Calculations on intact adsorbed AlMe2(OiPr) on α-SiO2(0001) (quartz) with 9.7 geminal Si–OH groups per nm² (θ = 0.70 nm⁻²) with r2SCAN on r2SCAN+rVV10 geometries yield a shift of the vacuum level by the adsorbate (relative to the adsorbate-free surface) of 0.00 eV.